{"compound": "diffusion of the Si vacancy in bulk Pnma NiSi", "method": "RPBE+D4", "remark": "the same calculation in r2SCAN missed its lab check; its dispersion energy is unsure", "migration activation energy [eV]": 0.95}
{"compound": "PdSi", "space_group": "Pnma, #62", "system": "Pd interstitial (Pd_{i})", "method": "GGA-PBEsol", "remark": "the same calculation in r2SCAN missed its lab check on diffusion in compounds", "migration energy along a [eV]": 1.60, "diffusion activation energy Q along the a axis, defect formation plus migration, stoichiometric composition at 300 °C [eV]": 3.63, "E_m along b [eV]": 1.34, "E_f + E_m for diffusion along [010], stoichiometric crystal at 300 °C [eV]": 3.37, "activation energy for migration along [001] [eV]": 1.60, "activation energy for diffusion along c (formation + migration), stoichiometric crystal at 300 °C [eV]": 3.63}
{"compound": "CuAl2", "space_group": "I4/mcm", "system": "Si migration by the vacancy mechanism, on Al's site, paired with a vacancy of Al", "method": "r2SCAN meta-GGA", "remark": "not checked against measurements; an upper bound; activation energies built on it missed their lab check", "migration energy for three-dimensional diffusion [eV]": 0.87, "highest saddle-point energy for solute jumps, relative to the most stable solute–vacancy pair [eV]": 0.76}
{"compound": "diffusion of the Si vacancy along the (011) twin boundary in C54 TiSi2", "system": "with a the shortest axis and c the longest", "method": "RPBE", "remark": "not checked against measurements", "[100] migration barrier [eV]": 0.59, "[01-1] migration barrier [eV]": 0.66, "minimum migration barrier over directions, relative to the bulk value [eV]": 0.19, "migration barrier in the easiest direction minus the bulk's, plus the segregation energy [eV]": -0.17}
{"compound": "anatase TiO2", "space_group": "I4_1/amd, #141", "system": "Si diffusing interstitially, path: the lowest for long-range travel, charge +4", "method": "GGA-PBEsol", "remark": "not checked against measurements", "migration barrier E_m [eV]": 1.51, "migration volume (positive if pressure raises the barrier) [Å3]": -2.1, "slope of migration energy vs. tensile biaxial strain in the (001) plane [meV/%]": -29, "smallest signed change in migration barrier per unit tensile strain over all orientations, uniaxial stress along [100] [meV/%]": -27, "largest (most positive) strain coefficient of the migration energy among orientations, under uniaxial tension along [100] [meV/%]": 3}
{"compound": "diffusion of the W vacancy along the (114)[1-10] symmetric tilt grain boundary in C11b WSi2", "method": "RPBE", "remark": "not checked against measurements", "[1-10] migration barrier [eV]": 3.14, "[22-1] migration barrier [eV]": 3.14, "minimum migration barrier over directions, relative to the bulk value [eV]": -2.60, "migration barrier in the easiest direction minus the bulk's, plus the segregation energy [eV]": -3.81}
{"compound": "Al3Sc", "space_group": "Pm-3m, #221", "system": "V_Al-V_Sc divacancy", "method": "RPBE", "remark": "the same calculation in r2SCAN missed its lab check on diffusion in compounds; a lower path may exist", "migration barrier E_m [eV]": 1.67, "Q (formation plus migration), stoichiometric crystal at 300 °C [eV]": 3.86}
{"compound": "diffusion of the pair of substitutional Si and a vacancy on Ti sites in bulk rock-salt TiN", "method": "r2SCAN meta-GGA", "remark": "not checked against measurements", "migration activation energy [eV]": 3.70}
{"compound": "Ta", "space_group": "Im-3m, #229", "system": "Cu diffusing interstitially", "method": "PBEsol on r2SCAN geometries", "remark": "not checked against measurements; activation energies built on it missed their lab check", "migration energy for three-dimensional diffusion [eV]": 0.03}
{"compound": "RuAl", "space_group": "Pm-3m, #221", "system": "vacancy-mediated migration of Ni, on Ru's site, paired with a vacancy of Ru", "method": "r2SCAN meta-GGA", "remark": "not checked against measurements; activation energies built on it missed their lab check", "migration energy for three-dimensional diffusion [eV]": 2.28, "highest saddle-point energy for solute jumps, relative to the most stable solute–vacancy pair [eV]": 2.04}
{"compound": "θ-TaN", "system": "migration of the F_{N}–V_{N} pair, path: the lowest for long-range travel within one plane", "method": "GGA-PBEsol", "remark": "a doubtful electronic state; not checked against measurements", "migration barrier E_m [eV]": 3.21}
{"compound": "single Al vacancy at the Al-terminated I4/mmm-Al4Ca(112) surface", "system": "ideal cut, lowest-energy termination", "method": "r2SCAN meta-GGA", "remark": "this method missed its lab check on pure metals' adatoms; a lower path may exist; uses lower magnetic states in which it wasn't relaxed", "migration barrier across [-110] [eV]": 1.19, "E_a of diffusion ⊥ [-110], formation energy included, stoichiometric crystal at 300 °C [eV]": 2.06}
{"compound": "the Al adatom on Al/Cu-terminated C2/m CuAl(20-1)", "system": "top atoms shifted to the lowest form found in the cut's own cell, cell with β = 125°", "method": "GGA-PBEsol", "remark": "the same calculation in r2SCAN missed its lab check on pure metals' adatoms; this form of the face wouldn't be stable in equilibrium", "energy barrier to migration parallel to [0-10] [eV]": 0.41, "Arrhenius activation energy for diffusion (formation + migration) in direction [0-10], stoichiometric material at 300 °C [eV]": 0.73, "migration barrier across [0-10] [eV]": 1.01, "E_a of diffusion ⊥ [0-10], formation energy included, stoichiometric crystal at 300 °C [eV]": 1.32}
{"compound": "zinc-blende SiC", "system": "Na diffusing interstitially, path: the lowest for long-range travel, charge +1", "method": "HSE06 hybrid DFT", "remark": "not checked against measurements", "migration barrier E_m [eV]": 1.97, "migration volume (positive if pressure raises the barrier) [Å3]": 0.9, "slope of migration energy vs. tensile biaxial strain in the (001) plane [meV/%]": -17, "smallest signed change in migration barrier per unit tensile strain over all orientations, uniaxial stress along [110] [meV/%]": -87, "largest (most positive) strain coefficient of the migration energy among orientations, under uniaxial tension along [110] [meV/%]": 69}
{"compound": "Nb", "space_group": "Im-3m, #229", "system": "vacancy-mediated migration of Ti, on Nb's site, paired with a vacancy of Nb", "method": "RPBE on r2SCAN geometries", "remark": "not checked against measurements", "migration energy for three-dimensional diffusion [eV]": 0.56, "highest saddle-point energy for solute jumps, relative to the most stable solute–vacancy pair [eV]": 0.47, "vacancy–solute binding energy, positive for attraction [eV]": 0.13}
{"compound": "diffusion of the Al interstitial or interstitialcy along the Σ7 (321)[-111] symmetric tilt grain boundary in diamond-cubic Si", "system": "charge +1", "method": "GGA-PBEsol", "remark": "not checked against measurements; no finite-size charge correction", "[-111] migration barrier [eV]": 0.46, "[1-45] migration barrier [eV]": 0.46}
{"compound": "zinc-blende SiGe", "space_group": "F-43m", "system": "Ni migration by the interstitial mechanism, an ordered alloy, path: the lowest for long-range travel, charge 0", "method": "HSE06 hybrid DFT", "remark": "not checked against measurements", "migration barrier E_m [eV]": 0.39, "migration volume (positive if pressure raises the barrier) [Å3]": -2.8, "lowest slope of migration energy vs. tensile biaxial strain in the (001) plane among hop orientations [meV/%]": 16, "highest slope of migration energy vs. tensile biaxial strain in the (001) plane among hop orientations [meV/%]": 25, "smallest signed change in migration barrier per unit tensile strain over all orientations, uniaxial stress along [110] [meV/%]": -2, "largest (most positive) strain coefficient of the migration energy among orientations, under uniaxial tension along [110] [meV/%]": 26}
{"compound": "rhombohedral LaAlO3", "system": "H diffusing interstitially, path: the lowest for long-range travel within one plane, charge -1", "method": "HSE06 hybrid DFT", "remark": "not checked against measurements", "migration barrier E_m [eV]": 1.01}
{"compound": "Rh", "space_group": "Fm-3m, #225", "system": "vacancy-mediated migration of W, on Rh's site, paired with a vacancy of Rh", "method": "PBEsol on r2SCAN geometries", "remark": "not checked against measurements", "migration energy for three-dimensional diffusion [eV]": 2.29, "highest saddle-point energy for solute jumps, relative to the most stable solute–vacancy pair [eV]": 2.29, "vacancy–solute binding energy, positive for attraction [eV]": -0.04}
{"compound": "hafnium vacancy on the Hf/Si-terminated (110) face of HfSi in the FeB structure", "system": "ideal cut", "method": "RPBE", "remark": "the same calculation in r2SCAN missed its lab check on pure metals' adatoms; a lower path may exist; another, rearranged cut of this plane is lower; this ideal face wouldn't be stable in equilibrium", "migration barrier across [001] [eV]": 4.04}
{"compound": "NiAl", "space_group": "Pm-3m, #221", "system": "Al interstitial (Al_{i})", "method": "r2SCAN meta-GGA", "remark": "this method missed its lab check on diffusion in compounds; its lowest form is Al on Ni's site plus Ni interstitial; a lower path may exist", "migration barrier E_m [eV]": 0.40, "Q (formation plus migration), stoichiometric crystal at 300 °C [eV]": 6.02, "E_m relative to the lowest metastable minimum on the path [eV]": 0.09}
{"compound": "Ti5Si3", "space_group": "P6_3/mcm, #193", "system": "Ni diffusing interstitially", "method": "PBEsol on r2SCAN geometries", "remark": "not checked against measurements", "migration barrier E_m (∥ [001]) [eV]": 0.32, "migration energy for three-dimensional diffusion [eV]": 2.44, "transition-state solution energy of Ni, highest saddle, vs. elemental bulk Ni [eV]": 0.67}
{"compound": "wurtzite AlN", "space_group": "P63mc", "system": "S migration by the interstitial mechanism, path: the lowest for long-range travel, charge 0", "method": "HSE06 hybrid DFT", "remark": "not checked against measurements", "migration barrier E_m [eV]": 1.38, "migration volume (positive if pressure raises the barrier) [Å3]": 0.6, "slope of migration energy vs. tensile biaxial strain in the (001) plane [meV/%]": -59, "smallest signed change in migration barrier per unit tensile strain over all orientations, uniaxial stress along [100] [meV/%]": -66, "largest (most positive) strain coefficient of the migration energy among orientations, under uniaxial tension along [100] [meV/%]": 70}
{"compound": "HfO2", "space_group": "Pca21", "system": "B migration by the interstitial mechanism, path: the lowest for long-range travel along one line, charge -1", "method": "r2SCAN meta-GGA", "remark": "not checked against measurements", "migration barrier E_m [eV]": 1.21}